| compound | space group | system | functional | remark | surface energy [J/m²] |
|---|---|---|---|---|---|
| MgSiO$_3$ post-perovskite (111) surface | - | - | r²SCAN | - | 1.12 |
| Zr5Pt2In4 | Pnma | (100) surface | r²SCAN | - | 1.63 |
| orthorhombic HgSi$_2$O$_4$ (301) surface | Imma, #74 | - | r²SCAN | may be polar | 1.22 |
| CaBe2As2 | I4/mmm | (001) surface | r2SCAN+rVV10 | - | 0.67 |